Simulation summary

thermally activated (plasma-free) ALD of Ti5Si3 on Ti5Si3(0001) exposing both Si and Ti, half-cycles in the order TiI4, SiH3CH3 (doses: 10 Pa for 2 s then 100 Pa for 10 s, with 5 s purges) was studied in a mean-field microkinetic model on r²SCAN+rVV10//rev-vdW-DF2 (worse than guessing on published processes) (remark: this model missed its lab check; saturation is unsure, as dense layers rebuild the surface; no growth of Ti5Si3, with solid SiC favoured; that may be false, as this functional puts deposition too far uphill), where its net number of Si atoms deposited per unit area per cycle at 400 °C equals 0.00 atoms/nm² and its net number of Ti atoms deposited per unit area per cycle at 400 °C equals 0.00 atoms/nm².

Within a mean-field microkinetic model on optB88-vdW//rev-vdW-DF2 (worse than guessing on published processes), Ti(N(CH<sub>3</sub>)<sub>2</sub>)4/SiH<sub>3</sub>CH<sub>3</sub> thermal ALD of TiSi<sub>2</sub> on Si/Ti-terminated C54-TiSi<sub>2</sub>(131) (a < b < c setting) (doses: 10 Pa for 2 s then 100 Pa for 10 s, with 5 s purges) (remark: this model missed its lab check; the model has no sink for the precursor's carbon, so any that stays limits growth; saturation is unsure, as dense layers rebuild the surface; no growth of TiSi2, with solid C favoured; that may be false, as this functional puts deposition too far uphill) is found to have a net number of Si atoms deposited per unit area per cycle at 400 °C of 0.00 atoms/nm² and a net number of Ti atoms deposited per unit area per cycle at 400 °C of 0.00 atoms/nm².

thermal ALD of TiSi on Si-terminated TiSi(210) (axes b < c < a) from TiCpCl3, then SiH2I2 (doses: 10 Pa for 2 s then 100 Pa for 10 s, with 5 s purges) was studied in a mean-field microkinetic model on rev-vdW-DF2 (worse than guessing on published processes) (remark: this model missed its lab check; the model has no sink for the precursor's carbon, so any that stays limits growth; some by-products' volatility is assumed; no growth of TiSi, with solid SiC favoured; that may be false, as this functional puts deposition too far uphill), where its net number of Si atoms deposited per unit area per cycle at 100 °C equals 0.00 atoms/nm², its net number of Ti atoms deposited per unit area per cycle at 100 °C equals 0.00 atoms/nm², its net number of Si atoms deposited per unit area per cycle at 200 °C equals 0.00 atoms/nm², its net number of Ti atoms deposited per unit area per cycle at 200 °C equals 0.00 atoms/nm², its net number of Si atoms deposited per unit area per cycle at 300 °C equals 0.00 atoms/nm² and its net number of Ti atoms deposited per unit area per cycle at 300 °C equals 0.00 atoms/nm².

Within a mean-field microkinetic model on optB88-vdW//rev-vdW-DF2 (worse than guessing on published processes), thermal ALD of ZrSi2 on Si-terminated ZrSi2(021) (axes c < a < b) from Zr(N(CH3)2)4, then Si3H8 (doses: 10 Pa for 2 s then 100 Pa for 10 s, with 5 s purges) (remark: this model missed its lab check; growth from the precursor alone may be false; the model has no sink for the precursor's carbon, so any that stays limits growth; no growth of ZrSi2, with solid SiC favoured; that may be false, as this functional puts deposition too far uphill) is found to have a net number of Si atoms deposited per unit area per cycle at 100 °C of 0.00 atoms/nm² and a net number of Zr atoms deposited per unit area per cycle at 100 °C of 0.00 atoms/nm².